DFT results

crystal, case, method, remark, result
dissociation of adsorbed CH₃CH₂CH₂CH₃ into CH₃CH₂CH₂CH₂* and H* on Al-terminated Ni₂Al₃(10-11), -, harmonic transition-state theory on RPBE//rev-vdW-DF2, "the reactant is unbound in this method, so this means little", lg(k_fwd/s⁻¹) at 200 °C 1.1; lg(k_fwd/s⁻¹) at 300 °C 2.9; lg(k_fwd/s⁻¹) at 400 °C 4.3
RuOF₄* → RuOF₃* + F* on Ru(0001) with 11.8 × 10¹⁴ F atoms/cm² present beforehand, slab cell with a surface area of 1.02 nm², harmonic transition-state theory on rev-vdW-DF2, "this method missed its lab check on clean surfaces' barriers; may be too fast, as any rise to the separated fragments isn't counted", "lg(k_fwd/s⁻¹) at 200 °C -0.9; lg(k_fwd/s⁻¹) at 300 °C 1.0; lg(k_fwd/s⁻¹) at 400 °C 2.3; log10 of the probability of reaction per impinging gas molecule at 300 °C, provided the layer does not block it -13.1"